crystal; system; theory; shortest central atom–ligand distance d(Nb–Cl) [Å]; maximum Nb–Cl distance (central atom to ligand) [Å]; r(Nb-N) [Å]; minimum Cl-Nb-Cl angle [°]; widest angle at niobium between two Nb–Cl bonds [°]; min ∠Cl-Nb-N [°]
gaseous NbCl5(NHMe2)⁻; doublet, anion of: pentachloro(dimethylamine)niobium; ωB97X-D3(BJ); 2.341; 2.427; 2.371; 88; 174; 78